{"formula": "PuMnRbBr6", "sg": "P-31c", "xc": "r2SCAN+U", "4p-projected electron count per Rb site in the occupied bands": 6.0, "occupied Rb 4p band center relative to the valence band maximum [eV]": -9.96, "3d-projected electron count per Mn site in the occupied bands": 5.2, "occupied Mn 3d band center relative to the valence band maximum [eV]": -3.47, "6d-projected electron count per Pu site in the occupied bands": 1.8, "5f-projected electron count per Pu site in the occupied bands": 5.2}